Computed values

SiH4* → SiH3* + H* on Mo(110) precovered with 8.0 O/nm², 1.12 nm² cell by rev-vdW-DF2 (remark: not checked against measurements; the layer rearranges into a higher form than its reference, and a lower one may exist; an adsorbed state may be short-lived; it may split as it lands) => reaction energy for separately adsorbed reactants and products 0.21 eV
pristine Ru(0001), reaction MoO2Cl2 → MoOCl2* + O* at a full inhibitor layer of 3-hexyne (bound by hexyne → C6H9* + ½ H2; 3.2 per nm²), less one molecule per cell,, 1.57 nm² cell by r2SCAN+rVV10 (remark: not checked against measurements) => reaction energy to the adsorbed products, relative to the separated reactants -1.56 eV